First-principles data

Mg₂TeO₅ (No. 63); GGA-PBEsol (remark: doubtful: two programs disagree under PBEsol); VRH shear modulus G 61.82 GPa; VRH Young's modulus 159.1 GPa; Poisson's ratio (Hill) 0.287; polycrystalline shear wave velocity 3.781 km/s; Debye temperature from elastic constants 543.9 K
Li₂HgPbO₄ (No. 121); SevenNet-0 (machine-learned potential) (remark: doubtful: it relaxed to a cell whose proportions differ from the given one's by over 8%); VRH shear modulus G 19.75 GPa; VRH Young's modulus 52.98 GPa; c11 94.76 GPa; c12 56.77 GPa; c13 50.54 GPa; c33 49.71 GPa